Calculated properties

[SOGGA11-X] monoclinic CsTl2NbTe3Se (space group Cm) (remark: doubtful: it includes the strain energy of another functional's geometry): mixing energy relative to CsTl2NbTe4 and CsTl2NbSe4 in the I-42m structure = -0.501 meV per atom